DFT results

NiSe2Zn (11-20) surface (R-3m, no. 166), slab thickness = 7.2 Å | PBE | calculated VBM–CBM gap 0.00 eV
Sc2AlInSi4O14 (C2) | PBE0 | calculated VBM–CBM gap 6.61 eV